Simulation summary

In0.25Ga0.75As0.75Sb0.25/GaAs0.5625Sb0.4375 heterostructure grown on InP(001) | HSE06+SOC | electron barrier from the first layer into the second layer 0.246 eV | hole barrier from the first layer into the second layer -0.0895 eV | calculated bandgap of the first layer 0.534 eV | calculated bandgap of the second layer 0.690 eV